First-principles data

Formula  Symmetry  Case  Functional  Result
MgZn3STe3  Amm2  +1% uniaxial strain along [100]  GW (G₀W₀@PBE)  calculated lowest direct bandgap 1.367 eV
NiCu3Al  I4mm  at 5 GPa  r2SCAN  volume 11 Å^3/atom